Simulation summary

compound & system & method & remark & result \\
\hline
bare (100) surface of TiN & ordered monolayer of the phosphonic acid C6H7O3P (R-PO(OH)2 → RPO3* + H2, R = phenyl), 3.2 molecules/nm², 2 per cell & BEEF-vdW on rev-vdW-DF2 geometries & this kind of calculation missed its lab check; such changes were mostly too negative & overlayer-induced change in work function ΔW 0.74 eV \\
clean Cu(100) & ordered monolayer of the phosphonic acid C2H7O3P (R-PO(OH)2 → RPO3H* + ½ H2, R = ethyl), 4.51 molecules/nm², 2 per cell & optB88-vdW on rev-vdW-DF2 geometries & this kind of calculation missed its lab check; such changes were mostly too negative; noisy by about 0.05 eV & overlayer-induced change in work function ΔW -1.33 eV \\
clean W(110) & ordered monolayer of the carboxylic acid C9H18O2 (R-COOH → RCOO* + ½ H2, R = octyl), 3.54 molecules/nm², 1 per cell & r2SCAN+rVV10 on rev-vdW-DF2 geometries & this kind of calculation missed its lab check; such changes were mostly too negative; a carboxylate has bent over, and binds through its carbon too & overlayer-induced change in work function ΔW -1.19 eV \\
clean Mo(110) & ordered monolayer of the phosphonic acid C6H7O3P (R-PO(OH)2 → RPO3H* + ½ H2, R = phenyl), 3.58 molecules/nm², 1 per cell & optB88-vdW on rev-vdW-DF2 geometries & this kind of calculation missed its lab check; such changes were mostly too negative; noisy by about 0.05 eV & overlayer-induced change in work function ΔW -1.88 eV \\
hydroxylated α-Al2O3(0001) slab with 15.3 bridging OH per nm² of surface & ordered monolayer of the aminosilane C8H21NSi (O-H* + R-SiMe2(NMe2) → O-SiMe2R* + HNMe2, R = butyl), 2.04 molecules/nm², 2 per cell & r2SCAN+rVV10 on rev-vdW-DF2 geometries & this kind of calculation missed its lab check; such changes were mostly too negative & WF shift vs. uncoated substrate (flat-band vacuum-level step) 0.37 eV \\
clean Co(0001) & ordered monolayer of the alkyne C6H10 (R-C≡CH → RCC* + ½ H2, R = butyl), 3.81 molecules/nm², 1 per cell & optB88-vdW on rev-vdW-DF2 geometries & this kind of calculation missed its lab check; such changes were mostly too negative; noisy by about 0.05 eV & overlayer-induced change in work function ΔW -1.12 eV \\
bare (111) surface of Cu2O & ordered monolayer of the thiol C6H6S (R-SH → RS* + H*, R = phenyl, H* on a surface anion), 4.84 molecules/nm², 3 per cell & rev-vdW-DF2 & this kind of calculation missed its lab check; such changes were mostly too negative; a non-stoichiometric surface may be more stable; the molecules pull a cation off the surface, and may etch it & WF shift vs. uncoated substrate (flat-band vacuum-level step) -1.45 eV \\
H-terminated Si(111) (one H per surface Si atom) & ordered monolayer of the alkene C14H12 (Si-H* + R-CH=CH2 → Si-CH2CH2R*, R = biphenyl-4-yl), 3.91 molecules/nm², 2 per cell & BEEF-vdW on rev-vdW-DF2 geometries & this kind of calculation missed its lab check; such changes were mostly too negative & WF shift vs. uncoated substrate (flat-band vacuum-level step) -0.46 eV \\
bare anatase TiO2(101) & ordered monolayer of the thiol C12H26S (R-SH → RS* + H*, R = dodecyl, H* on a surface anion), 5.17 molecules per nm², 2 per cell & optB88-vdW on rev-vdW-DF2 geometries & this kind of calculation missed its lab check; such changes were mostly too negative; protons moved, so the layer isn't quite the equation's product & WF shift vs. uncoated substrate (flat-band vacuum-level step) -1.30 eV \\
clean (001) surface of monoclinic HfO2 & ordered monolayer of the carboxylic acid C9H18O2 (R-COOH → RCOO* + H*, R = octyl, H* on a surface anion), 3.79 molecules/nm², 1 per cell & rev-vdW-DF2 & this kind of calculation missed its lab check; such changes were mostly too negative; includes a rearrangement of the surface & WF shift vs. uncoated substrate (flat-band vacuum-level step) -1.94 eV \\
clean Ag(111) & ordered monolayer of the phosphonic acid C18H39O3P (R-PO(OH)2 → RPO3H* + ½ H2, R = octadecyl), 4.63 molecules/nm², 1 per cell & rev-vdW-DF2 & this kind of calculation missed its lab check; such changes were mostly too negative & overlayer-induced change in work function ΔW -0.81 eV \\
clean (001) surface of monoclinic WO3 & ordered monolayer of the phosphonic acid C18H39O3P (R-PO(OH)2 → RPO3H* + H*, R = octadecyl, H* on a surface anion), 3.69 molecules/nm², 2 per cell & BEEF-vdW on rev-vdW-DF2 geometries & this kind of calculation missed its lab check; such changes were mostly too negative; protons moved, so the layer isn't quite the equation's product & WF shift vs. uncoated substrate (flat-band vacuum-level step) -2.00 eV \\
clean (-111) surface of monoclinic ZrO2 & ordered monolayer of the sulfonic acid C12H26O3S (R-SO3H → RSO3* + H*, R = dodecyl, H* on a surface anion), 4.51 molecules/nm², 2 per cell & rev-vdW-DF2 & this kind of calculation missed its lab check; such changes were mostly too negative & WF shift vs. uncoated substrate (flat-band vacuum-level step) -0.44 eV \\
clean Au(111) & ordered monolayer of the thiol C11H25NS (R-SH → RS* + ½ H2, R = 11-aminoundecyl), 5.49 molecules/nm², 2 per cell & rev-vdW-DF2 & this kind of calculation missed its lab check; without the metal adatoms that real thiolates bind; such changes were mostly too negative; without the herringbone reconstruction & overlayer-induced change in work function ΔW -0.75 eV \\